DFT results

vdW-DF gives Zr₃HfO₈ (P1) (remark: doubtful: it includes the strain energy of another functional's geometry) an energy relative to the composition-weighted average of HfO₂ and ZrO₂ in their P21/c forms of 0.571 meV/atom.